## Fe13Ge3 (Pm-3m), Pt incorporated on the Fe sublattice (site 1 of 4), 1 in 26
r2SCAN results
remark: doubtful: it includes the strain energy of another functional's geometry
energy of substitution: 0.47 eV

## Ta4W3 (R-3m), Zr incorporated on the Ta sublattice (next to 4 Ta and 4 W), 1 in 16
HSE06 results
energy of substitution: 0.91 eV